Simulation summary

With r2SCAN, with a whole hole, we obtain for (HF)3(NF3) (R3) (element: N, hole: whole) a N K-edge energy at the first inflection point (full core hole) of 405.5 eV, a N K-edge first-peak energy with a full core hole of 405.9 eV, an absorption cross-section at the first N K-edge peak with a full core hole of 27.597 Mb and a N K-edge XAS energy at maximum intensity, E_max (FCH) of 405.9 eV.